Compound & Space group & Functional & Result \\
\hline
Ca$_3$ZnAl$_3$Ge$_2$ (calcium zinc aluminum germanide) & P-62m & r2SCAN & ħω_p 3.16 eV; √⟨v_F²⟩ 4.98 ×10⁵ m/s; figure of merit ρ$_{0λ}$ 26.6 ×10⁻¹⁶ Ω m²; lowest free-carrier plasma energy 2.97 eV; largest principal plasma frequency 3.25 eV; figure of merit ρλ along the optimal transport axis 25.9 ×10⁻¹⁶ Ω m² \\
intermetallic Y$_4$CoRu & C2/c & r2SCAN & magnitude of the Ru quadrupole coupling constant 54.5 MHz; highest Ru NQR frequency 16.3 MHz \\